Mg2Y (I41/amd, no. 141) by DFT-PBEsol => C33 44.54 GPa, C44 35.51 GPa, νH 0.316
TiWPt2Si4 (P4/mmm), V substituting for Ti, 1 in 4 by DFT-HSE06 (remark: doubtful) => substitutional energy 0.36 eV
NbMo2Se4Te2 (Cm, no. 8), two-dimensional crystal, thickness 1 layer by PET-OMAD-S (machine-learned potential) (remark: doubtful: it includes the strain energy of another functional's geometry) => ΔEf -0.61 eV atom⁻¹
GaAlNSb (Cc, no. 9), O_{N}, 1 of 8 replaced by DFT-r2SCAN => substitutional energy -1.92 eV
ZrCo2Zn (P4/mmm, no. 123), Mg_{Zn}, 1 of 8 replaced by DFT-PBEsol => density of states N(E) averaged over approximately EF ± 0.4 eV 0.343 states/eV per atom
Ca3Pd, (010)-oriented slab, thickness ≈ 10 Å, La substituted for the outermost Ca by DFT-HSE06 => theoretical bandgap energy 0.00 eV
ordered Ta0.75Nb0.25Co3 (P-6m2, no. 187), Ta_{Co}^{0} (next to 8 Co, 1 Nb and 3 Ta), 48-atom simulation cell, with respect to the elemental phases by DFT-r2SCAN (remark: doubtful: the cells may be in different spin or electronic states, so their differences needn't come from the stated change) => formation enthalpy 1.13 eV
Nb2TiSe6, P_{Se} (next to 1 Nb and 2 Ti) in a sheet, 1 of 18 replaced by DFT-r2SCAN => work function φ 5.15 eV
Ni2Al9 (P21/c, no. 14) by MS1 => density of states N(E) averaged over approximately EF ± 0.4 eV 0.322 states/eV per atom
ScNi2Cu4 (I4/mmm, no. 139), Ta_{Sc}, 1 of 4 replaced by WC (remark: doubtful: it includes the strain energy of another functional's geometry) => substitutional energy 1.77 eV
(100)-oriented USbTe surface (P4/nmm, no. 129), 4.2 Å thick film by PBEsol+SOC (remark: doubtful: the cells may be in different spin or electronic states, so their differences needn't come from the stated change) => surface energy γ 0.82 J/m²
(100)-oriented Co4Cu surface (I4/m, no. 87), 8.2 Å thick film by DFT-r2SCAN => net magnetization 1.49 μB per atom
(100)-oriented Ag2AsSe3 surface (Imm2, no. 44), 9.1 Å thick film by r2SCAN+SOC => electron affinity (EA) 4.75 eV
Cu3Nb2O8 (P-1, no. 2), W_{Nb}, 1 of 4 replaced by DFT-r2SCAN (remark: not the ground state; doubtful) => substitutional energy 1.56 eV
RuRhCo2Ni (Cm, no. 8) by DFT-r2SCAN => ΔEf 0.10 eV atom⁻¹
L12 PdCu3, As_{Cu}, 1 of 24 replaced by DFT-PBEsol => substitutional energy -0.55 eV
Ca2Pd3 (P4/mbm), (101) surface, 10.7 Å film by MACE-MPA-0 (machine-learned potential) => surface energy γ 0.79 J/m²
SrRu2GeP (I4mm), Ca substituting for Sr, 11.1% Ca by DFT-PBEsol => density of states N(E) averaged over approximately EF ± 0.4 eV 0.460 states/eV per atom
La3LuAl4O12 (Im-3m, no. 229) by HISS => theoretical bandgap energy 5.61 eV
ScInN2 (Pm) by DFT-HSE06 => theoretical widest band gap in the vicinity of the Fermi level 2.599 eV, theoretical highest occupied to lowest unoccupied eigenvalue gap 2.599 eV
AuF2 (Cmce, no. 64), Zn_{Au}, 1 of 8 replaced by r2SCAN+D3(BJ) (remark: doubtful: the cells may differ in a second way, such as a distortion that only some of them made, so their differences needn't come from the stated change) => substitutional energy -4.08 eV
chalcopyrite CuGaSe2 (I-42d), W substituting for Cu, 1 in 10 by DFT-r2SCAN => lattice constant a 5.632 angstrom, c-axis lattice parameter 11.22 angstrom, mean distance between the dopant and its 4 nearest neighbours 2.421 angstrom, ΔV_atom/V_atom 1.975 %
(11-20)-oriented InGaAl3P5 surface (R3m, no. 160), 7.8 Å thick film by DFT (LDA) => ionisation energy 5.56 eV
NbCu2 (I4/mmm, no. 139) by DFT-PBEsol => Debye characteristic temperature from elastic data 358.6 K